Simulation summary

When a surface Hf atom (bonded to 3 O and 4 F, and to N of the adsorbate; 2.7 Å below the adsorbate-free surface's top heavy atom) beside intact adsorbed aniline on a-HfO₂ (6.7 F/nm²) (coverage 0.84 per nm²) is calculated with PBEsol ΔSCF on r²SCAN+rVV10 geometries (remark: its lab check passed, but had no case like this; one small patch, and a learned potential made the glass; the surface is metastable, as it has a lower form; its calibration, in a metal, may not carry over; less sure for a transition metal in a compound), the Hf 4f7/2 BE (vs. E_vac of the adsorbate-free surface, one-point calibration to experiment) is 22.26 eV.